Simulation summary

compound & symmetry & system & functional & remark & result \\
\hline
O vacancy with extra H and F, near the a-Al2O3/a-InGaZnO4 interface & - & 5.1 Å into the amorphous Al2O3 from interface 1 & TASK & one site in one model; a metastable level in HSE06; the same calculation in HSE06 missed its lab check & thermodynamic charge-state transition energy (+1/0) measured from the valence band top of amorphous InGaZnO4 0.40 eV \\
inward diffusion of O at the Si/Ti-terminated TiSi(210) surface & - & axes b < c < a, the most weakly bound atom of an adsorbed layer of 10.3 O atoms/nm² (10 per cell), with the others left on the surface, from its most stable site on the surface to that up to 2.15 Å deep & BEEF-vdW + harmonic transition-state theory on rescaled rev-vdW-DF2 geometries and vibrations & not checked against measurements & log10 of the rate coefficient in 1/s at 200 °C 6.2; log10 of the rate coefficient in 1/s at 300 °C 7.4; log10 of the rate coefficient in 1/s at 400 °C 8.3 \\
monoclinic HfO2(010) sandwiched between TiN(001) electrodes & - & O atom (bonded to 4 Hf at 2.09 to 2.48 Å; 2.5 Å from the defect's centre; 4.2 Å into the monoclinic HfO2(010) from the electrode's outer plane) at an O vacancy (4.4 Å into the monoclinic HfO2(010) from the electrode's outer plane) in a stack & PBEsol ΔSCF on r2SCAN geometries & atoms' shifts narrowly missed their lab check; one small model of the interface; the stack has a lower, rebuilt form; the oxide's binding energies are probably too high & O 1s XPS peak position in binding energy (E_F = 0, calibrated to one measured peak) 531.60 eV \\
reaction WOF4(g) + 3/2 N2H4(g) → W(s) + 3/2 N2(g) + H2O(g) + 4 HF(g) & - & - & rev-vdW-DF2 & this method missed its lab check, putting depositions too far uphill & reaction energy from total electronic energies 1.76 eV; Gibbs free energy change at 200 °C for gaseous reactants and products each at 1 bar -1.16 eV; Gibbs free energy change at 300 °C for gaseous reactants and products each at 1 bar -1.70 eV; Gibbs free energy change at 400 °C for gaseous reactants and products each at 1 bar -2.26 eV \\
gaseous SnHEt2 & - & name: diethylhydridotin & G0W0@ωB97X-D3(BJ)//ωB97X-D3(BJ) & not checked against measurements & binding energy of occupied level 1, counted from the highest, with levels of like energy grouped 7.6 eV; binding energy of occupied level 2, counted from the highest, with levels of like energy grouped 9.4 eV; binding energy of occupied level 3, counted from the highest, with levels of like energy grouped 9.7 eV; binding energy of occupied level 4, counted from the highest, with levels of like energy grouped 10.2 eV; binding energy of occupied level 5, counted from the highest, with levels of like energy grouped 10.6 eV; binding energy of occupied level 6, counted from the highest, with levels of like energy grouped 12.6 eV \\
cyclo[CH2CH2CH2CH2CH2CH2](ads) → cyclo[CH2CH2CH2CH2CH2CH](ads) + H(ads) on Si-terminated C49-phase TiSi2(021) (axis convention a < c < b) & - & - & harmonic transition-state theory on r2SCAN+rVV10//rev-vdW-DF2 & the same calculation in rev-vdW-DF2 missed its lab check on barriers & log10(k_f/s⁻¹) at 200 °C -0.6; log10(k_f/s⁻¹) at 300 °C 1.7; log10(k_f/s⁻¹) at 400 °C 3.3; log10 k_b (s⁻¹ per site, unit coverages) at 300 °C -3.2; log10 of the reaction probability per gas-surface collision at 300 °C -10.4 \\
wet-etch step in which aqueous HF2⁻ and NH4⁺ together break the Ge-Si bond of the SiGe model Ge(OH)3-SiH3 & - & 3 further explicit waters, etchant at 1 mol/L, its parts already together, associative path & PBE0-D3(BJ)/SMD//B3LYP-D4 & this method missed its lab check & G_rel of the reactant complex (RC) at 25 °C, with the infinitely separated reactants set to zero 7.1 kJ mol⁻¹; Gibbs free energy change at 25 °C from the separated reactants to transition state 1 (Ge-F bond-forming step) 44.1 kJ mol⁻¹; Gibbs free energy of the intermediate (adduct) relative to the separated reactants at 25 °C 31.8 kJ mol⁻¹; Gibbs free energy of TS2 (Ge–Si bond cleavage with 2 H transfers) relative to the separated reactants at 25 °C 155.1 kJ mol⁻¹; Gibbs energy ΔG of the post-reactive complex relative to the reactants at infinite separation (25 °C) 18.5 kJ mol⁻¹ \\
non-crystalline In-Ga oxide of metal composition In:Ga = 1:2 & - & Ga atom (bonded to 4 O; 2.00 Å from the defect) at an O vacancy holding one H (charge -1; as H on metal; the missing O was bonded to 3 Ga; nearest metals Ga at 2.0 Å, Ga at 2.0 Å, Ga at 2.6 Å, In at 3.2 Å and Ga at 3.3 Å) & DFT-r2SCAN & such values missed their lab check; a learned potential made the glass; metals trap two of the electrons, and in HSE06 such forms are almost never as stable as charge +1 & ⁷¹Ga quadrupole coupling C_Q (eQV_zz/h) 32.7 MHz; EFG asymmetry parameter η 0.11 \\
gas-phase reaction Ni(tmeda)Cl2 → NiCl2 + tmeda & - & tmeda: tetramethylethylenediamine & a collision-limit estimate on CCSD(T)//PBE0-D3(BJ) with Lindemann falloff & not checked against measurements; the program warned about an electronic state & log10(k_max / s⁻¹) at 300 °C in 100 Pa N2, with k_max an upper bound on the rate constant -4.6 \\
amorphous phase of Si2N2O & - & reaction Si-N + CH3OH → Si-OCH3 + H-N of one molecule with one Si-N bond, at one 1.72 Å bond picked as typical, with the attacked Si bonded to 4 N, and the leaving N to 3 Si at angles of 118° and 128° to the bond & rev-vdW-DF2 on r2SCAN+rVV10 geometries & the same calculation in r2SCAN+rVV10 missed its lab check on reaction energies; a learned potential made the glass; other bonds change too; the attacked bond doesn't fully break & overall reaction energy from the free gas molecule and guest-free glass to the product (negative if downhill) 2.04 eV \\
vacancy-compensated Al-doped Zn0.67Mg0.33O in the layered hexagonal phase, kept flat, with 8.33% Al and 4.17% vacancies per cation site & - & stress-free, one quasi-random Zn26Mg16Al4O48 cell & HSE06 on r2SCAN+rVV10 geometries & this method missed its lab check & calculated VBM–CBM gap (counting any defect levels) 3.38 eV \\
B4C & Cm & Br_C center, on the 2a site with 4 B neighbours at a mean 1.56 Å & DD-RSH-CAM & this charge state isn't settled & distance between Br and its nearest neighbor B in the +3 charge state 1.93 Å; Br off-site displacement, q = +3 0.43 Å; distance between Br and its nearest neighbor B in the +2 charge state 1.93 Å; Br off-site displacement, q = +2 0.44 Å; distance between Br and its nearest neighbor B in the 0 charge state 1.93 Å; Br off-site displacement, q = 0 0.41 Å \\
gaseous Co(CO)2(NO)(py)⁺ & - & doublet, cation of: dicarbonyl(nitrosyl)(pyridine)cobalt & ωB97X-D3(BJ) & - & shortest Co–C bond length (central atom to ligand) 1.941 Å; center-to-ligand d_max(Co–C) 1.967 Å; shortest Co–N bond length (central atom to ligand) 1.799 Å; center-to-ligand d_max(Co–N) 2.036 Å; θ(C–Co–C) 99 degrees; smallest C–Co–N bond angle 102 degrees \\
Cl/Si(100)-(2×1) (1 ML, one Cl per dimer atom) & - & S atom (in Cl2S, which has no bond to the surface; bonded to 2 Cl) of reacted SOCl2 (split into Cl2S (with no bond to the surface) and O (on Si)), coverage 0.85 per nm² & r2SCAN on r2SCAN+rVV10 geometries & other products may be lower & net Bader charge of the sulfur atom in the ground state 0.45 e \\
amorphous Al2O3 on amorphous SiO2 & - & O atom (bonded to 1 Si at 1.69 Å and 2 Al at 1.87 to 1.88 Å; 2.8 Å from the defect's centre; 0.1 Å into the amorphous SiO2 from the interface) at an O vacancy with added 2 H (charge +2; 1.8 Å into the amorphous Al2O3 from the interface) in a stack & r2SCAN ΔSCF on HSE06 geometries & atoms' shifts narrowly missed their lab check; one small model of the interface; includes a wider rearrangement of the stack; includes this model's interface dipole & O 1s CLS vs. mean BE inside defect-free a-Al2O3 2.01 eV \\
zircon-type ZrSiO4 & - & As_i center, in the lowest form on its migration path & DFT-HSE06 & a rival form or path lies close; not checked against measurements & lowest principal value of the force dipole tensor at defect charge q = +3, Fermi level at the top of the valence band (positive when it dilates the crystal) 13.0 eV; elastic dipole tensor, middle principal component, q = +3, E_F at VBM, positive if the defect expands the lattice 24.6 eV; largest eigenvalue of the defect force-dipole tensor at charge +3, with the Fermi level at the valence band edge (positive when the defect expands the lattice) 30.8 eV \\
non-crystalline In-Ga oxide of metal composition In:Ga = 1:5 & - & O atom (neighbours Ga at 1.85 Å (which has 4 O), Ga at 1.96 Å (4 O), Ga at 1.97 Å (4 O); 1.74 Å from the defect) at an O vacancy with one H 3.0 Å away (charge 0; as H on metal; the missing O was bonded to 3 Ga; the metals nearest to the vacant site are Ga at 1.6 Å, Ga at 1.8 Å, Ga at 2.2 Å, Ga at 3.5 Å and Ga at 3.5 Å) & HSE06 on r2SCAN geometries & not checked against measurements; a learned potential made the glass; this form is never the stable one in HSE06 & ¹⁷O isotropic hyperfine coupling constant -105 MHz; ¹⁷O hyperfine tensor eigenvalue closest to zero -94.0 MHz; intermediate-magnitude ¹⁷O A-tensor principal component -94.0 MHz; ¹⁷O hyperfine tensor eigenvalue of greatest magnitude -128 MHz \\
antipolar orthorhombic (Pbca) ZrO2 with Sc on 12.5% of the cation sites and Mo on 6.25% of the cation sites & - & stress-free, one quasi-random Zr26Sc4Mo2O64 cell & DFT (LDA) & not checked against measurements & total energy difference with respect to the polar Pca2_1 polymorph -6.9 meV per formula unit \\
SiH(NMe2)3 adsorbed on GaN(0001), with NH2 on three in four of the top Ga atoms and NH3 on the rest & - & coverage 0.95 per nm², intact & HSE06-D3//r2SCAN+rVV10 & not checked against measurements; the slab has an unscreened polarization field & ΔE_ads (negative means binding) -0.67 eV \\
gaseous InCl2(hmds) & - & name: (bis(trimethylsilyl)amido)dichloroindium & binary-encounter-Bethe (BEB) theory on G0W0 levels//ωB97X-D3(BJ) & this method missed its lab check & σ_max (total electron-impact ionization) 38.3 Å² \\
aqueous [MoO(C3H2O4)(OH)(H2O)2] & - & distorted octahedral, doublet, ligand bound by 2 carboxyl O; ligand, in any protonation state: malonate & ωB97M-V/SMD//B3LYP-D4 with no outer waters & - & Mo spin population 0.98 \\
Hf & P63/mmc & in tension along [2-1-10], other stresses relaxed & DFT-r2SCAN & - & interatomic distance for the most elongated Hf–Hf neighbor pair under 7.5% tensile strain 3.434 Å; interatomic distance for the most elongated Hf–Hf neighbor pair under 8.1% tensile strain 3.453 Å; interatomic distance for the most elongated Hf–Hf neighbor pair under 8.8% tensile strain 3.474 Å; interatomic distance for the most elongated Hf–Hf neighbor pair under 10% tensile strain 3.513 Å \\
argutite (GeO2) & - & Ru_Ge center, charge 0, spin 1, about D2h symmetry, nucleus: Ge with 6 O at 1.86 to 1.91 Å, 3.46 Å from the atom with the most spin, mean of 4 alike & r2SCAN on HSE06 geometries & the isotropic part lacks core polarization & isotropic component of the germanium-73 hyperfine tensor -1.50 MHz; b(⁷³Ge) (hyperfine tensor with A∥ = a + 2b) -0.16 MHz \\
rutile SnO2 & P42/mnm & Zn on Sn's site next to interstitial H, charge 0, spin 1/2, about C1 symmetry, nucleus: Sn with 6 O at 2.05 to 2.08 Å, 4.85 Å from the atom with the most spin & r2SCAN on HSE06 geometries & - & net spin within the atom's Voronoi cell 0.000 electrons \\